Simulation summary

Crystal; Space group; Case; Method; Remark; Result
GaInN2; I-42d; native nitrogen interstitial; r2SCAN with HSE06 band edges; further charges may be stable; (3+/2+) CTL above the VBM 0.16 eV
Mg2SiO4; P-3m1; O vacancy, site 6i at 0.19 0.81 0.22; DD-RSH-CAM; further charges may be stable; "(2+/0) CTL above the VBM 5.32 eV; (2+/0) CTL below the CBM 3.79 eV"
Sn2ZnBeAs4; I-4; chromium-on-tin substitution, crystallographic site 2d, (x, y, z) = (0, 0.5, 0.75); HSE; -; "(0/-) CTL above the VBM 0.22 eV; (0/-) CTL below the CBM 0.93 eV; (-/2-) CTL above the VBM 0.97 eV; (-/2-) CTL below the CBM 0.18 eV"
β-MgSO4; -; vanadium-on-magnesium substitution; r2SCAN with HSE06 band edges; -; "(0/-) CTL above the VBM 7.57 eV; (0/-) CTL below the CBM 0.27 eV"
VSr2N3; C2/c; missing vanadium atom; r2SCAN with HSE06 band edges; -; "(-/3-) CTL above the VBM 2.52 eV; (-/3-) CTL below the CBM 0.02 eV"
ReBa2LiN4; P2_1/m; missing rhenium atom; r2SCAN with HSE06 band edges; -; "(3+/2+) CTL above the VBM 1.39 eV; (3+/2+) CTL below the CBM 1.44 eV; (+/0) CTL above the VBM 2.77 eV"
MgCaSrSbAs; Cmc2_1; missing antimony atom; DD-RSH-CAM; -; "(3+/2+) CTL above the VBM 0.01 eV; (3+/2+) CTL below the CBM 1.69 eV; (2+/+) CTL above the VBM 0.51 eV; (2+/+) CTL below the CBM 1.19 eV; (+/0) CTL above the VBM 1.58 eV; (+/0) CTL below the CBM 0.12 eV"
CaMgSi; Pnma; Co on Mg's site; HSE; -; "(0/-) CTL above the VBM 0.01 eV; (0/-) CTL below the CBM 0.29 eV"